Simulation summary

Within r²SCAN+rVV10, the (11-20) surface plane of LaRuCo₂ [R3m] (6.2 Å slab) is found to have a net magnetic moment μ of 1.07 Bohr magnetons per atom.

Cadmium on the silver site (CdAg) in Pd₅AgSi [P4/mmm] (site fraction 1/4) was studied in DFT (PBEsol), where its ΔE_sub equals -0.97 eV.

Lutetium on the calcium site (LuCa) in davemaoite (calcium metasilicate) [Pm-3m] (site fraction 1/8) was studied in r²SCAN+D3(BJ), where its calculated maximum bandgap in the neighbourhood of the Fermi energy equals 4.914 eV and its calculated energy of the lowest unoccupied state relative to the highest occupied state equals 0.000 eV.

Within r2SCAN meta-GGA, calcium on the tantalum site (CaTa) in trirutile zinc tantalate (site fraction 1/8) (remark: doubtful: the moment doesn't fit the electron count, so bands are partly filled on this k-mesh) is found to have a net magnetic moment of the simulation cell (spin only) of 2.342 μB and a highest spin magnetic moment among all atomic sites of 0.428 μB.

Within r²SCAN+rVV10, the (10-10) surface plane of Ni₂Cu₇ [P-31m] (3.7 Å slab) is found to have a work function φ of 4.44 eV.

Within HSE06 hybrid DFT, chlorine on the selenium site (ClSe) (site 2 of 4) in KAsSe₂ [Cc] (site fraction 1/16) (remark: doubtful: it includes the strain energy of another functional's geometry) is found to have a ΔE_sub of 0.06 eV.

Within r2SCAN meta-GGA, iridium monoboride (IrB) [P6₃/mmc] is found to have an a-axis lattice constant of 3.484 Å and a c-axis lattice parameter of 3.991 Å.

The (110) surface plane of VRh₄Pt₄ [I4/mmm] (11.5 Å slab) was studied in r2SCAN meta-GGA, where its ⟨dNN⟩ equals 2.611 Å, its vertical distance between the film's topmost and bottommost nuclei equals 9.442 Å and its minimum atomic pair distance r_min equals 2.585 Å.